{"formula": "Ta2WTe3S3", "sg": "Cm, #8", "xc": "PET-MAD-S 1.6 (machine-learned potential)", "remark": "doubtful: it includes the strain energy of another functional's geometry", "alloy formation enthalpy from the C2/m parent compounds Ta2WTe6 and Ta2WS6 [meV/atom]": 9.326}